First-principles data

romarchite (OSn), phosphorus at an interstitial site
functional: HSE06 hybrid DFT
remark: a further charge may be stable; a lower state may be missing; this method missed its lab check
highest stable charge state: 0.00 e
minimum stable charge q_min: -1 e

FeSi-type RuSi (space group P213), S on Si's site
functional: DD-RSH-CAM
remark: a charge may not be stable; a further charge may be stable; this method missed its lab check
highest stable charge state: 2 e

h-BN (space group P63/mmc), Al on B's site
functional: DD-RSH-CAM
remark: a further charge may be stable
highest stable charge state: 1 e
minimum stable charge q_min: -2 e

α-quartz O2Si, chromium at an interstitial site
functional: HSE06 hybrid DFT
remark: a lower state may be missing; the carriers may be the host's own; a charge may not be stable; this method missed its lab check
highest stable charge state: 3 e

cubic MgO (space group Fm-3m, #225), manganese at an interstitial site
functional: DD-RSH-CAM
remark: a lower state may be missing; the guest may have taken a host atom's site; this method missed its lab check
highest stable charge state: 4 e

zinc blende InP, substitutional platinum on the indium site
functional: HSE06 hybrid DFT
highest stable charge state: 1 e

In3AlAs4 (space group P-43m), Fe on In's site, an ordered alloy
functional: DD-RSH-CAM
remark: this method missed its lab check
highest stable charge state: 0.00 e
minimum stable charge q_min: -1 e

two adjacent Se vacancies on the same face of suspended single-layer 1T-SnSe2
functional: HSE06 hybrid DFT
most positive stable charge state: 2 e
most negative thermodynamically stable charge: 0.00 e

3C-CSi (space group F-43m, #216), palladium at an interstitial site
functional: HSE06 hybrid DFT
remark: a lower state may be missing; a further charge may be stable; this method missed its lab check
highest stable charge state: 2 e
minimum stable charge q_min: 0.00 e

diamond (C), substitutional copper atom
functional: HSE06 hybrid DFT
remark: this method missed its lab check
highest stable charge state: 1 e
minimum stable charge q_min: -2 e

monoclinic HfO2, substitutional cobalt on the hafnium site
functional: r2SCAN with HSE06 band edges
remark: this method missed its lab check
highest stable charge state: 1 e
minimum stable charge q_min: -3 e

monoclinic ordered Ga0.125Al0.875N (space group Cm, #8), oxygen at an interstitial site, chemically ordered alloy
functional: r2SCAN with HSE06 band edges
remark: a lower state may be missing; a further charge may be stable
highest stable charge state: 1 e
minimum stable charge q_min: -2 e

ferroelectric LiNbO3, substitutional arsenic on the niobium site
functional: DD-RSH-CAM
remark: the carriers may be the host's own; a charge may not be stable
highest stable charge state: 4 e

rhombohedral GaInO4Zn (space group R3m, #160), substitutional tungsten on the indium site
functional: HSE06 hybrid DFT
remark: a further charge may be stable
highest stable charge state: 3 e
minimum stable charge q_min: 0.00 e

zinc blende SeZn, substitutional silver on the zinc site
functional: HSE06 hybrid DFT
remark: a further charge may be stable
highest stable charge state: 0.00 e
minimum stable charge q_min: -1 e

wurtzite OZn (space group P6_3mc, #186), chlorine at an interstitial site
functional: HSE06 hybrid DFT
remark: a lower state may be missing; this method missed its lab check
highest stable charge state: 1 e
minimum stable charge q_min: -1 e

rhombohedral ordered PbZr0.5Ti0.5O3 (space group R3m, #160), aluminum at an interstitial site
functional: r2SCAN with HSE06 band edges
remark: a lower state may be missing; a further charge may be stable
highest stable charge state: 3 e
minimum stable charge q_min: 1 e

3C-GaP, substitutional vanadium on the gallium site
functional: r2SCAN with HSE06 band edges
remark: this method missed its lab check
highest stable charge state: 0.00 e
minimum stable charge q_min: -1 e

bixbyite In2O3 (space group Ia-3), interstitial Li
functional: DD-RSH-CAM
remark: a lower state may be missing; this method missed its lab check
highest stable charge state: 1 e
minimum stable charge q_min: 0.00 e

trigonal Te (space group P3121), F on Te's site
functional: r2SCAN+rVV10 with HSE06 band edges
remark: this method missed its lab check
highest stable charge state: 1 e
minimum stable charge q_min: -1 e

monoclinic ZrO2 (space group P21/c), interstitial Al
functional: HSE06 hybrid DFT
remark: a lower state may be missing; a further charge may be stable; this method missed its lab check
highest stable charge state: 3 e
minimum stable charge q_min: 0.00 e

B-Ta2O5 (space group C2/c), interstitial Na
functional: r2SCAN with HSE06 band edges
remark: a lower state may be missing; a further charge may be stable
highest stable charge state: 1 e
minimum stable charge q_min: 0.00 e

B3 AlSb, substitutional hafnium on the aluminum site
functional: HSE06 hybrid DFT
remark: this method missed its lab check
highest stable charge state: 1 e
minimum stable charge q_min: -1 e

rutile GeO2 (space group P42/mnm), As on Ge's site
functional: r2SCAN with HSE06 band edges
remark: a further charge may be stable; this method missed its lab check
highest stable charge state: 1 e
minimum stable charge q_min: 0.00 e